Compound	Space group	Case	Functional	Result
rhombohedral Ge4 S2 Sn1 Te3	#160	(112̄0)-oriented surface, 6.1 Å film	SOGGA	VBM depth below vacuum 5.0 eV
hexagonal Al2 Rh1	#189	(101̄0)-oriented surface, 18.4 Å film	MVS	density of states within about 0.2 eV of the Fermi energy 0.330 states/eV per atom
Pt1 Se4 Ti1	-	Ta substituting for Ti in a sheet, 1 in 6	vdW-DF-cx	computed width of the largest electronic gap close to E_F 0.654 eV; computed energy gap between occupied and unoccupied states 0.000 eV
BSe	-	neutral B vacancy in a sheet, 36-atom cell, B-rich	PET-OMat-S+D3(BJ) (machine-learned potential)	E_form 1.7 eV